RbK2PbF8 (P2/m)
functional: DFT-HSE06
calculated band-gap energy: 4.3 eV

Na2Ni(CN)4·3H2O (P-1)
functional: DFT-HSE06
calculated band-gap energy: 4.0 eV

AlRbP2Se7 (C2)
functional: DFT-HSE06
calculated band-gap energy: 2.4 eV

SrAgNaBr4 (Imma)
functional: DFT-HSE06
calculated band-gap energy: 4.2 eV

PdLaSb (F-43m)
functional: DFT-HSE06
calculated band-gap energy: 0.6 eV

Cr2Li3Na3F12 garnet
functional: DFT-HSE06
calculated band-gap energy: 6.0 eV

SrTlO2Br (P21/m)
functional: DFT-HSE06
calculated band-gap energy: 3.2 eV

Ca2TeS (R-3m)
functional: DFT-HSE06
calculated band-gap energy: 2.1 eV